{"compound": "RbLiTa2O6", "space_group": "Pmm2", "system": "+2% uniaxial strain along [100]", "method": "PET-OMAD-S (machine-learned potential)", "volume [Å³ per atom]": 12.9}